Computed values

Within HSE06 hybrid DFT, Cu on In's site near the interface of amorphous HfO2 on amorphous In3GaZn2O8 (0.6 Å into the amorphous In3GaZn2O8 from interface 2, at a site bonded to 6 O) (remark: one site in one model; this method missed its lab check) is found to have an A_iso(63Cu) of the atom with the highest spin population, q = +1 of -335.2 MHz.
Within r2SCAN meta-GGA, interstitial H close to the a-SiO2/(010)-oriented β-Ga2O3 interface (5.3 Å into the β-Ga2O3 from interface 2, bonded to 1 O at charge +1, bonded to 1 O at charge -1, Fermi level at the VBM of β-Ga2O3, against H2 molecules) (remark: one site in one model; not checked against measurements) is found to have a formation energy (q = +1) of -2.08 eV.
Pca21 HfO2 with N replacing 3.12% of the anions and H replacing 3.12% of the anions (stress-free conditions, Hf32O60N2H2 computational cell, concerted polarization reversal of the whole cell via the tetragonal state) was studied in HSE06 on r²SCAN+rVV10 geometries (remark: not checked against measurements), where its polarisation switching barrier equals 74.8 meV per formula unit.
Within r²SCAN+rVV10, a single Hf atom on pristine α-Al2O3(0001) (remark: this method missed its lab check on metal adatoms; the program warned about an electronic state; one such structure, met by chance) is found to have an E_ads relative to the isolated atom, incorporated or surface-restructured configuration of -4.947 eV.
Within HSE06 hybrid DFT, the W-Al pair (W_Hf–Al_Hf) in monoclinic hafnium oxide (charge -1, spin 1, about C1 symmetry, nucleus: Hf with 7 O at 2.02 to 2.32 Å, 3.35 Å from the atom with the most spin) (remark: hardly checked against measurements for such a metal; the isotropic part lacks core polarization) is found to have a principal component of A(¹⁷⁷Hf) with the smallest absolute value of 5.50 MHz, an intermediate-magnitude principal value of the ¹⁷⁷Hf hyperfine tensor of 5.87 MHz and a largest-magnitude principal value of the ¹⁷⁷Hf hyperfine tensor of 6.17 MHz.
The reaction Si-O + H2 → Si-H + H-O of one molecule with one Si-O bond in densified amorphous SiO2 (at one 1.62 Å bond picked as typical, with the attacked Si bonded to 4 O, and the leaving O to 2 Si at an angle of 137° to the bond) was studied in r²SCAN+rVV10 (remark: this method missed its lab check on reaction energies; the glass is a bond-switching model), where its product-state energy with the free molecule plus empty glass as the zero of energy (negative = more stable) equals 2.05 eV.
perovskite SrZrO3 with 1 Zn for Zr and 1 O vacancy in 8 formula units (lowest arrangement found, stress-free, space group P1, pseudocubic axes a ≤ b ≤ c) was studied in r²SCAN+rVV10 (remark: not checked against measurements; includes local shifts around the defects), where its average a-axis polar displacement of zirconium atoms equals 0.039 angstrom, its mean Zr polar displacement ⟨ub⟩ equals 0.013 angstrom, its average polar displacement of Zr along c equals 0.005 angstrom and its ionic polarization calculated from formal charges equals 4.8 μC/cm².
Within DD-r²SCAN, the Ti-C pair (Ti_Si–C_Si) in β-silicon nitride [#176] (total magnetic moment 1 μB for q = +1 and 0 μB for q = 0, metastable configuration at q = 0) (remark: such barriers missed their lab check, and real ones can be far lower) is found to have a classical thermal barrier for hole capture from the 1D configuration-coordinate model, starting charge state 0 of 0.21 eV and a Marcus activation energy for hole capture by the defect in charge state 0 of 0.16 eV.